First-principles data

1. monoclinic Tl$_{3}$Cr$_{2}$NpSe$_{6}$ in C2/m, monoclinic: r2SCAN+rVV10 PDOS(E$_{F}$) of thallium 6s orbitals per eV per atom of Tl 0.014, PDOS(E$_{F}$) of thallium 6p orbitals per eV per atom of Tl 0.12, PDOS(E$_{F}$) of chromium 3d orbitals per eV per atom of Cr 0.24, PDOS(E$_{F}$) of neptunium 6d orbitals per eV per atom of Np 0.023, PDOS(E$_{F}$) of neptunium 5f orbitals per eV per atom of Np 0.71, PDOS(E$_{F}$) of selenium 4p orbitals per eV per atom of Se 0.072
2. monoclinic Mg$_{8}$NiIr$_{2}$ in C2/m, monoclinic: DFT-r2SCAN PDOS(E$_{F}$) of nickel 3d orbitals per eV per atom of Ni 0.46, PDOS(E$_{F}$) of iridium 5d orbitals per eV per atom of Ir 0.53
3. tetragonal Fe$_{5}$Zn$_{4}$ in I4/mmm, tetragonal: DFT-r2SCAN PDOS(E$_{F}$) of iron 3d orbitals per eV per atom of Fe 0.69, PDOS(E$_{F}$) of zinc 3d orbitals per eV per atom of Zn 0.011
4. orthorhombic Ti$_{2}$Mo$_{3}$Si$_{4}$ in Pnma, orthorhombic: DFT-r2SCAN PDOS(E$_{F}$) of titanium 3d orbitals per eV per atom of Ti 1.06, PDOS(E$_{F}$) of molybdenum 4d orbitals per eV per atom of Mo 0.82, PDOS(E$_{F}$) of silicon 3p orbitals per eV per atom of Si 0.10